DFT results

| Compound | Space group | System | experiment | Functional | Calculated energy band gap [eV] |
|---|---|---|---|---|---|
| In6MoO12 | R-3 | - | - | evGW0@r2SCAN | 3.35 |
| Ti2Te3 | R-3 | +1.5% biaxial strain in the (10-10) plane | - | HSE06 | 0.00 |
| hexagonal BaRh3Sn2 | P6/mmm | -3% (11-20) biaxial strain | - | HSE06 | 0.00 |
| trigonal S (sulfur) | P3221 | +4.5% equibiaxial strain in (11-20), other strain components zero | unstrained S (native sulfur, Fddd): band gap 2.6 eV (approximate) | r2SCAN | 2.00 |